NiSi [Pnma], free-standing 3 nm thick (010) film, 18 atomic layers, 300 K, current along [100], by projection on atomic spheres; DFT (r2SCAN); percentage of ballistic conductance due to states more than 75% localized within 5 Å of the surface 1 %
one Sc atom on a free-standing trigonal-prismatic (1H) TaS₂ monolayer missing one S atom from its upper face; RPBE on rev-vdW-DF2 geometries (remark: not checked against measurements); permeation barrier through the sheet from the upper side, relative to the adsorption site where the atom lands 2.59 eV; Ea for penetration of the sheet from below, from the landing site 2.65 eV
Ga on Mo's site in free-standing monolayer 2H-MoS2; hybrid DFT (HSE06) (remark: such sites, shapes and spins missed their lab check); total spin magnetisation (q = -2) 1 μ_B; nearest-neighbour Ga–S distance in charge state -2 2.38 Å; Bader charge on Ga (q = -2) 1.39 e
polar orthorhombic (Pca21) HfO2 with Er on 6.25% of the cation sites and compensating vacancies on 1.56% of the O sites, stress-free, one quasi-random Hf30Er2O63 cell, uniform polarization reversal with oxygen crossing the cation planes, through Pbcm; DFT (PBEsol) (remark: the same calculation in r2SCAN+rVV10 missed its lab check; real films switch at far lower fields); forward intrinsic coercive field (maximum-slope estimate from the switching path) 19.2 MV/cm; homogeneous-switching coercive field from the path's steepest slope, backward 18.4 MV/cm
atomic C on Ir(111); rev-vdW-DF2; Bader charge on the adsorbate (net) -0.46 e; ΔΦ (after minus before adsorption) at one adsorbate per 1.03 nm² 0.03 eV; highest harmonic wavenumber of the adsorbate 588 cm⁻¹
hydroxyl-covered (111) facet of bixbyite-structured Y₂O₃ carrying 3.1 bridged OH groups per square nanometer, after taking up 4.1 HF per square nanometer, reaction HF(g) → HF(surface, split or whole), 1.94 nm² supercell; rev-vdW-DF2//r2SCAN+rVV10 (remark: not checked against measurements); cumulative average reaction energy up to this coverage, starting from zero -2.06 eV; incremental reaction energy, averaged from 3.1 per nm² up to this coverage -1.94 eV
monoclinic HfO2 [P21/c], vacancy on Hf's site, charge -4, no free-carrier scattering, averaged over directions; r2SCAN + T-matrix and Boltzmann transport (remark: this method missed its lab check on dopants that give free carriers; the defect's scattering is probably a little low; the change in the bonds probably reaches beyond the atoms calculated; the host's anharmonic force constants fit less well than usual; a lower structure may have been missed; this charge state may not be the stable one); concentration of defects at which the phonon thermal conductivity at 300 K falls by 10% 1.5e+19 per cm³; concentration of defects at which the phonon thermal conductivity at 300 K falls by 50% 2.1e+20 per cm³
Cl loss from MoCl₄* to give MoCl₃* and Cl* on the Si-terminated (101̄1) facet of hexagonal-phase MoSi₂; rev-vdW-DF2 (remark: the surface itself rearranges; the barrier may be too low, as DFT didn't follow the whole path); molybdenum-chlorine distance in the activated complex (bond being broken) 3.02 Å; absolute value of the transition-state imaginary frequency, frozen slab 45 cm⁻¹; net QTAIM charge on the adsorbate in the transition state -1.56 e; ZPVE correction to the forward barrier height -0.01 eV